{"compound": "polar Pca2₁ orthorhombic ZrO₂", "system": "(111) film, biaxial strain ε = 0%, uniform switching, spacer layer becoming polar and polar layer becoming spacer", "method": "PBEsol", "remark": "the same calculation in r2SCAN+rVV10 missed its lab check; real films switch at far lower fields", "forward-switching intrinsic E_c, from the steepest gradient of the energy–polarization path [MV/cm]": 10.7, "intrinsic coercive field for backward switching, from the steepest slope of the energy path [MV/cm]": 11.4}
{"compound": "InAs (F-43m) with Zn replacing 1.56% of the In atoms (2.8×10²⁰ cm⁻³)", "system": "periodic impurity array (q = 0), undoped r2SCAN+rVV10 latt. params., w/o SOC", "method": "LAK on r2SCAN geometries", "remark": "the same calculation in HSE06 missed its lab check", "increase in the optical absorption threshold energy [eV]": 0.229, "hole conductivity effective mass [m_0]": 0.490, "bare plasma energy [eV]": 0.884}
{"compound": "(101) face of α-cristobalite (SiO₂) bearing 4.9 chlorine atoms per square nanometer", "system": "reaction Cl* + aniline → NHPh* + HCl, in-plane cell area 1.63 nm²", "method": "r2SCAN+rVV10", "net Bader charge of the reacting Si atom at the TS [e]": 3.29, "net Bader charge of the reacting Cl atom at the TS [e]": -0.74, "net Bader charge of the reacting N atom at the TS [e]": -1.42, "net Bader charge of the reacting H atom at the TS [e]": 0.49}
{"compound": "tetragonal PbTiO₃(001) film (space group P4mm) between two short-circuited SrO-terminated SrMoO₃(001) electrodes", "system": "film: 17 cation layers, termination: TiO₂, electrodes: SrMoO₃ (cubic perovskite) strained to the film, model: abrupt single-domain", "method": "PBEsol with a finer k-mesh on r2SCAN+rVV10 geometries", "remark": "the same calculation in r2SCAN+rVV10 missed its lab check; sensitive to the k-mesh; carriers spilled into the film in r2SCAN+rVV10, so barriers and fields reflect a pinned band edge, not the interface; includes any change in the interface's bonding", "ΔΦ_B for electrons (P away from electrode − P toward electrode) [eV]": 1.11}
{"compound": "Si₂N₂O", "space_group": "Cmc2₁, no. 36", "system": "Mn_Si, charge-state-specific ground-state geometry", "method": "HSE06", "remark": "the supercell may bias an open shell's anisotropy; not checked against measurements", "slope of the defect formation energy versus biaxial strain in the (001) plane (tensile positive) for charge state 0 [meV/%]": -78, "strain derivative of the defect formation energy under uniaxial tension along [100], charge state 0 [meV/%]": -57}
{"compound": "amorphous indium-gallium oxide (1:1 In:Ga)", "system": "H atom (neighbours Ga at 1.58 Å (which has 3 O), In at 2.29 Å (5 O); nearest O at 2.75 and 2.84 Å) at an O vacancy holding one H (charge 0; as H on metal; the missing O was bonded to 2 In and 1 Ga; nearest metals Ga at 1.8 Å, In at 2.3 Å, In at 2.6 Å, In at 3.7 Å and In at 3.7 Å)", "method": "LAK on r2SCAN geometries", "remark": "not checked against measurements; a learned potential made the glass; it may ionize in a larger cell; this form is never the stable one in HSE06", "one-third of the trace of the ¹H hyperfine tensor [MHz]": 15.7, "smallest-magnitude principal value of the ¹H hyperfine tensor [MHz]": 11.1, "A_mid(¹H) (hyperfine principal value of intermediate magnitude) [MHz]": 11.3, "¹H A-tensor principal value (largest by absolute value) [MHz]": 24.8}
{"compound": "Na_i in amorphous Y₂O₃", "system": "q = +1, E_F = E_g/2 above the VBM, average of the lowest-energy sites of all cells", "method": "r2SCAN+rVV10 on r2SCAN geometries", "remark": "not checked against measurements; a learned potential made the glass; the glass settled further in some cells", "solution energy relative to bulk Na [eV]": -1.41, "solution energy with a gas-phase Na atom as reference [eV]": -2.54}
{"compound": "h-BN", "system": "erbium dopant on a boron site", "method": "DD-RSH-CAM", "minimum stable charge q_min [e]": -1}
{"compound": "monoclinic P21/c ZrO₂ with 12.5% cation-site Y doping and 3.12% of O sites vacant for charge compensation", "system": "zero external stress, random alloy modelled by one Zr₂₈Y₄O₆₂ SQS", "method": "r2SCAN+rVV10", "⟨Z*⟩ of Y [e]": 3.95, "⟨Z*⟩ of Zr [e]": 5.22, "⟨Z*⟩ of O [e]": -2.61}
{"compound": "diamond cubic Si", "space_group": "Fd-3m", "system": "Ga on Si's site next to interstitial C, charge 0, C2v symmetry", "method": "r2SCAN", "mean C–Si distance over 2 neighbors of the defect C atom in a 64-site cell with one k-point [Å]": 1.814, "net integrated spin magnetization [μ_B]": 1}
{"compound": "OH-terminated amorphous Al₂O₃ (7.2 OH nm⁻²)", "system": "reaction O-H* + BuCN → O-(BuCN·H)* (BuCN = pentanenitrile), 1.11 nm² periodic slab, gas held at 10 Pa", "method": "transition-state theory on HSE06-D3(BJ)//r2SCAN+rVV10", "remark": "r2SCAN+rVV10 missed its lab check on sticking probabilities; a higher saddle may lie on the way; one patch of a glass that a learned potential made; the product can fall back, so it assumes a further step that takes 1 s; the slab has a lower form", "common logarithm of the net per-site reaction rate in s⁻¹ at 150 °C, competition from other reactions ignored": -6.3, "common logarithm of the net per-site reaction rate in s⁻¹ at 250 °C, competition from other reactions ignored": -7.8, "common logarithm of the net per-site reaction rate in s⁻¹ at 350 °C, competition from other reactions ignored": -8.9, "common logarithm of the net per-site reaction rate in s⁻¹ at 450 °C, competition from other reactions ignored": -9.7}
{"compound": "Co", "space_group": "P6₃/mmc, no. 194", "system": "free-standing (0001) nanofilm (thickness 0.99 nm), thickness 5 ML, temperature 300 K, current direction [11̄00]", "method": "RPBE on rescaled PBEsol geometries", "remark": "not checked against measurements; a lower magnetic state may have been missed", "conductance per unit width in the ballistic limit [G₀/nm]": 15.8, "specific ballistic conductance G_b/A [×10¹⁵ S/m²]": 1.20, "ratio of ballistic conductance per cross-sectional area to that of the bulk": 1.16, "CRTA conductivity divided by the bulk value at identical τ": 1.18, "ratio of majority-spin to total ballistic conductance [%]": 40}
{"compound": "B2 BeNi", "method": "r2SCAN", "remark": "not checked against measurements; the lattice has imaginary phonons at 295 K in one or more functionals", "closed hole pockets, proportion of FS area [%]": 34, "closed electron pocket share of the Fermi surface area [%]": 66}
{"compound": "OH-terminated amorphous HfO₂ (6.7 OH nm⁻²)", "system": "reaction O-H* + Hf(MeCp)2Me(OMe) → O-Hf(MeCp)2(OMe)* + CH4 (Hf(MeCp)2Me(OMe) = methoxo(methyl)bis(methylcyclopentadienyl)hafnium) at a full inhibitor layer of bis(dimethylamino)dimethylsilane (bound by SiMe2(NMe2)2 + H* → SiC4H12N* + C2H7N; 1.7 per nm²), 1.19 nm² periodic slab, gas held at 10 Pa", "method": "transition-state theory on HSE06-D3(BJ)//r2SCAN+rVV10", "remark": "not checked against measurements; a surface atom is drawn up, over an unknown barrier; an unconfirmed saddle; one patch of a glass that a learned potential made; with estimated vibrations", "log10 of the surface reaction rate constant relative to the adsorbed state, k in s⁻¹, T = 250 °C": -11.0}
{"compound": "gas-phase dissociative electron attachment e⁻ + AlPhCl2 → AlCl2⁻ + Ph", "method": "ωB97M-V//ωB97X-D3(BJ)", "remark": "not checked against measurements", "reaction threshold energy from thermochemistry at 0 K [eV]": 1.69}
{"compound": "CH₃CH* → CH₃* + CH* on Al/Sc-terminated Al₃Sc(111)", "method": "optB88-vdW//rev-vdW-DF2", "remark": "the same calculation in rev-vdW-DF2 missed its lab check", "E_TS − E_IS, with the adsorbed reactant as initial state [eV]": 1.76}
{"compound": "2H-MoS2", "space_group": "P63/mmc", "system": "Al on Mo's site", "method": "r2SCAN+rVV10", "remark": "the spin is unsure; a lower state may be missing", "unpaired electron count at charge -2": 1, "unpaired electron count at charge -3": 0.0, "local magnetic moment on the Al atom in charge state -2, within its PAW sphere [μ_B]": 0.00}
{"compound": "C/Ru(0001) adlayer system with atomic C", "system": "slab cell with a surface area of 1.02 nm²", "method": "r2SCAN+rVV10//rev-vdW-DF2", "mean energy of formation per adsorbate from CH₄(g) and H₂(g) at 1.0 per nm² [eV]": 1.13, "mean energy of formation per adsorbate from CH₄(g) and H₂(g) at 3.9 per nm² [eV]": 1.30, "mean energy of formation per adsorbate from CH₄(g) and H₂(g) at 5.9 per nm² [eV]": 1.54, "mean energy of formation per adsorbate from CH₄(g) and H₂(g) at 7.9 per nm² [eV]": 1.77, "mean energy of formation per adsorbate from CH₄(g) and H₂(g) at 9.8 per nm² [eV]": 2.02, "mean energy of formation per adsorbate from CH₄(g) and H₂(g) at 11.8 per nm² [eV]": 2.28}
{"compound": "the gas-phase dissociation RhS2⁻ → RhS⁻ + S", "method": "ωB97M-V//ωB97X-D3(BJ)", "remark": "not checked against measurements; a ground state's spin is unsure; spin-contaminated; lacks the spin-orbit correction", "energy of dissociation at 0 K [eV]": 4.20}
{"compound": "low-density amorphous structure of InGaZnO₄ at 5.24 grams per cubic centimetre", "system": "Ga atom (bonded to 5 O; 3.97 Å from the defect) at an O vacancy holding one H (charge +1; as H on metal; the missing O was bonded to 2 In and 1 Ga; nearest metals In at 2.0 Å, Ga at 2.0 Å, In at 2.1 Å, Ga at 3.0 Å and In at 3.5 Å)", "method": "HSE06 on r2SCAN geometries", "remark": "such values missed their lab check; a learned potential made the glass", "⁷¹Ga NMR quadrupolar coupling parameter C_Q [MHz]": -9.1}
{"compound": "Pt", "space_group": "Fm3̄m, no. 225", "system": "1/6[112̄](111) slip, ε_xx = ε_yy = −2%, with x and y in the plane", "method": "RPBE on r2SCAN geometries", "remark": "not checked against measurements; the energy rises all the way to the end", "γ_us (normal relaxation only) [mJ/m²]": 207}
{"compound": "the reaction MoO2F2* → MoOF2* + O* on Mo(111)", "method": "harmonic transition-state theory on optB88-vdW//rev-vdW-DF2", "remark": "the same calculation in rev-vdW-DF2 missed its lab check on barriers", "base-10 logarithm of the forward reaction rate constant in s⁻¹ at 200 °C": 6.0, "base-10 logarithm of the forward reaction rate constant in s⁻¹ at 300 °C": 7.2, "base-10 logarithm of the forward reaction rate constant in s⁻¹ at 400 °C": 8.1, "common logarithm of the rate constant of the back reaction in s⁻¹ per site, at 300 °C and unit coverages": 6.6, "log10 of the reactive sticking coefficient at 300 °C": 0.0}
{"compound": "Si0.5Ge0.5(100)-(2×1), with one Cl on each dimer atom", "system": "band of the Ge-Cl stretch of Cl bonded to Ge (4 modes per cell), 1.2 nm² cell", "method": "PBEsol", "remark": "one random arrangement of the alloy", "harmonic vibrational frequency (intensity-weighted average) [1/cm]": 395}
{"compound": "wurtzite ZnO doped with 25% Be on the cation sites", "system": "(0001) film, -1% epitaxial strain, one Zn₃₆Be₁₂O₄₈ SQS supercell", "method": "LDA", "remark": "the same calculation in r2SCAN+rVV10 missed its lab check", "high-frequency dielectric constant perpendicular to the c axis": 4.19, "ion-clamped dielectric constant parallel to c": 4.32}
{"compound": "O-site N in amorphous In-Ga mixed oxide ([In]:[Ga] = 1:2)", "system": "on a fourfold-coordinated O site with Ga (1.90, 1.90, 1.97 Å) and In (2.54 Å) neighbors in the pristine host", "method": "HISS", "remark": "a learned potential made the glass; not checked against measurements, and a related check on crystals missed; one site in one model", "ΔE for filling V_O with ½N₂ (q = 0 → -1, E_F = E_CBM, negative if favorable) [eV]": -2.48, "ΔE for filling V_O with ½N₂ (q = +2 → -1, E_F = E_CBM, negative if favorable) [eV]": -3.29}
{"compound": "asymmetric 41.0° grain boundary (1 -11 7)/(3 -3 1) (Σ57) in fcc Cu", "method": "PBEsol", "remark": "not checked against measurements; a lower structure may exist", "specific grain boundary energy [J m-2]": 1.02}
{"compound": "K adatom defect in free-standing monolayer WSe₂ (2H phase)", "method": "HSE06", "remark": "a carrier spreads over the cell; such sites, shapes and spins missed their lab check", "total spin moment, charge state 0 [μ_B]": 1, "d(K–Se) to the nearest neighbour at q = 0 [Å]": 3.23, "K atom height h relative to the outer atomic plane of the sheet at charge 0 [Å]": 2.58, "Bader net charge on potassium in charge state 0 [e]": 0.89}
{"compound": "formation of IrH(SiH₃)(acac)(cod) from Ir(acac)(cod) and SiH₄ by gas-phase oxidative addition", "system": "acac: acetylacetonate, cod: 1,5-cyclooctadiene", "method": "PW6B95-D3(BJ)//ωB97X-D3(BJ)", "remark": "the same calculation in ωB97M-V missed its lab check on transition metals' reaction enthalpies", "H(products) − H(reactants) at 298 K [kJ mol⁻¹]": -27.4}
{"compound": "dissociative electron ionisation of an isolated AlCl₃(OH₂) molecule into AlCl₂(OH₂)⁺, atomic chlorine and 2 outgoing electrons", "method": "PBE0-D3(BJ)//ωB97X-D3(BJ)", "remark": "not checked against measurements", "reaction threshold energy from thermochemistry at 0 K [eV]": 11.51}
{"compound": "single V adatom on free-standing monolayer h-BN with an H-terminated six-atom ring vacancy (6 rim atoms, one H each)", "method": "RPBE on r2SCAN+rVV10 geometries", "remark": "not checked against measurements", "penetration barrier through the sheet from the landing site [eV]": 0.52}
{"compound": "amorphous 1:2:1 indium-gallium-zinc oxide", "system": "O atom (neighbours Zn at 1.90 Å (which has 4 O), In at 2.15 Å (5 O), In at 2.16 Å (6 O); 5.32 Å from the defect) at an O vacancy holding one H (charge 0; as H on metal; the missing O was bonded to 1 In and 2 Ga; nearest metals Ga at 1.9 Å, Ga at 1.9 Å, Zn at 3.0 Å, Ga at 3.1 Å and Ga at 3.2 Å)", "method": "LAK on r2SCAN geometries", "remark": "a learned potential made the glass; this form is never the stable one in HSE06", "s-channel spin population in the atom's projector augmented-wave sphere [electrons]": 0.008, "α minus β p-electron population in the atom's PAW sphere [electrons]": 0.052}
{"compound": "dissociation of adsorbed CH₃NHCCH₂ into adsorbed CH₂CNHCH₂ and H on the Co/Si-terminated CoSi(100) surface", "method": "harmonic transition-state theory on optB88-vdW//rev-vdW-DF2", "remark": "the same calculation in rev-vdW-DF2 missed its lab check on barriers", "base-10 logarithm of the forward reaction rate constant in s⁻¹ at 200 °C": 3.0, "base-10 logarithm of the forward reaction rate constant in s⁻¹ at 300 °C": 4.6, "base-10 logarithm of the forward reaction rate constant in s⁻¹ at 400 °C": 5.8, "common logarithm of the rate constant of the back reaction in s⁻¹ per site, at 300 °C and unit coverages": 7.8}